Simulation summary

crystal  functional  remark  shortest adsorbate-to-substrate B–Ir bond distance [Å]  shortest adsorbate-to-substrate H–Ir bond distance [Å]  shortest adsorbate-to-substrate N–Ir bond distance [Å]  shortest adsorbate-to-substrate C–Ir bond distance [Å]  B–H bond distance in the adsorbate [Å]  B–N bond distance in the adsorbate [Å]
BH2N(C(CH3)(NCH3))(CH3) adsorbed on the Ir(111) surface  rev-vdW-DF2  a bond is so stretched that an adsorbate may be little more than its pieces; some starts fell apart, so it may be short-lived  2.17  1.66  2.09  2.08  1.21  1.52